Computed values

With r2SCAN meta-GGA, we obtain for Mg₃HgZnSe₅ (space group R3m) a calculated band gap of 1.1 eV.
With r²SCAN+rVV10, we obtain for VTe₂ (space group P6₃mc) (at 1 GPa) (remark: doubtful) a maximum spin magnetic moment on a single atom of 1.571 Bohr magnetons.
With DFT (PBEsol), we obtain for Li2CdSiTe4 (space group P1) a calculated smallest direct gap of 1.063 eV.
With HSE06+D3(BJ), we obtain for RuBi4Br2 (space group I4/m) (+1% biaxial strain in the (110) plane) (remark: doubtful: the cells may differ in a second way, such as a distortion that only some of them made, so their differences needn't come from the stated change) a calculated band gap of 1.1 eV.
With DFT (PBEsol), we obtain for Pb4ZnSeTe4 (space group I4/mmm) an elastic stiffness c33 of 112.5 GPa, an elastic stiffness c44 of 10.61 GPa, a median of the optical transition energies of 1.965 eV, a Poisson's ratio from the Hill-averaged bulk and shear moduli of 0.265, a longitudinal acoustic velocity (polycrystalline average) of 2.974 km/s and a polycrystalline transverse sound velocity of 1.681 km/s.
Calculations on TiZrCN (space group P4mm) with r2SCAN meta-GGA yield a formation energy per atom of -1.5 eV per atom.
Calculations on Cs₂ScAgF₆ (space group Fm3̄m) with DFT (PBEsol) yield a formation energy per atom of -2.9 eV per atom.
With r2SCAN meta-GGA, we obtain for Fe₂CoPd₃Ni₂ (space group R3m) (at 6 GPa) an a-axis lattice constant of 2.620 Å, a unit-cell parameter c of 50.14 Å, a ρ of 10.15 g cm⁻³, a mean nearest-neighbor separation of 2.508 Å, a shortest Pd–neighbor distance in the first coordination shell of 2.596 Å and a d_max from Pd to its first coordination shell of 2.811 Å.